La5Pd2Ga in Fmmm, Ga_i^{0}, supercell size: 32 atoms, reference: pure elements; PBEsol; energy of formation: -0.27 eV
Ti3MoC4 in R-3m, V_C^{0} (next to 6 Ti), supercell size: 32 atoms, reference: pure elements; HSE06 (remark: doubtful: it includes the strain energy of another functional's geometry); energy of formation: 1.05 eV
WMnPd14 in P4/mmm, V_Pd^{0} (site 4 of 5), supercell size: 32 atoms, reference: pure elements; MACE-MPA-0 (machine-learned potential); energy of formation: 1.41 eV
Ru3GaAl2 in Cmmm, Ga_Al^{0}, supercell size: 24 atoms, reference: pure elements; PET-OMat-S (machine-learned potential); energy of formation: 0.73 eV
Ru2CuAl3 in P4/nmm, C_i^{0}, supercell size: 24 atoms, reference: pure elements; PBEsol; energy of formation: 3.23 eV
Nb2MoVS8 in Pmm2, v_S^{0} (next to 1 Mo and 2 Nb), supercell size: 24 atoms, reference: pure elements; r2SCAN+D3(BJ); energy of formation: 3.16 eV
Ca2Zn3Ga4Sn in P-4m2, V_Zn^{0} (8-fold site), supercell size: 30 atoms, reference: pure elements; HSE06 (remark: doubtful: it includes the strain energy of another functional's geometry); energy of formation: 0.47 eV
Mg3Ru in I4/mmm, V_Ru^{0}, 32-atom supercell, Ru-rich conditions; r2SCAN+SOC (remark: doubtful: it includes the strain energy of another functional's geometry); energy of formation: 0.41 eV
Pt9In2Bi in P4/mmm, Pt_In^{0}, supercell size: 24 atoms, reference: pure elements; r2SCAN; energy of formation: 2.39 eV
RbZn4P3 in R-3m, V_Zn^{0} (4-fold site), supercell size: 32 atoms, reference: pure elements; LDA (remark: doubtful: it includes the strain energy of another functional's geometry); energy of formation: 0.98 eV
In2Ga2PSb3 in P3m1, In_Ga^{0} (next to 1 P and 3 Sb), supercell size: 32 atoms, reference: pure elements; optB88-vdW (remark: doubtful: it includes the strain energy of another functional's geometry); energy of formation: 0.39 eV
Ir2RhAl3 in P4/mmm, V_Ir^{0}, supercell size: 24 atoms, reference: pure elements; OFR2; energy of formation: 1.75 eV